First-principles data

With r2SCAN meta-GGA, we obtain for CoPtGeSi (Pmc2₁) a formation energy from the elements of -0.43 eV per atom. Calculations on In4N2S2Se (C2/m) with DFT (PBEsol) yield a volume of 19.8 Å3/atom. Calculations on Pt4S7Te (R3m) with PET-MAD-S 1.6 (machine-learned potential) yield a shear modulus (VRH average) of 22.84 GPa, an aggregate Young's modulus Y (VRH) of 59.53 GPa, a single-crystal elastic constant C11 of 77.48 GPa, a single-crystal elastic constant C12 of 33.79 GPa, a single-crystal elastic constant C13 of 34.25 GPa and a single-crystal elastic constant C33 of 95.59 GPa. With PBEsol+SOC, we obtain for MnGa (Cmcm) a total magnetic moment per atom of 1.43 μB/atom. With DFT (PBEsol), we obtain for CsKPtH2 (R3m) a formation energy from the elements of -0.29 eV per atom. Calculations on In₃NPSb (P3m1) with r2SCAN meta-GGA (remark: doubtful) yield a free-carrier plasma energy in the c direction of 1.131 eV. Calculations on Ti₆HfSiC₄ (P6̄m2) with HSE12s yield a theoretical bandgap energy of 0.00 eV. Calculations on Mo₂Ru₄AgAl (R3̄m) (-3.6% uniaxial strain along [0001]) with DFT (PBEsol) (remark: without LO-TO splitting) yield a highest phonon wavenumber at q = 0 (without LO–TO splitting) of 405 1/cm.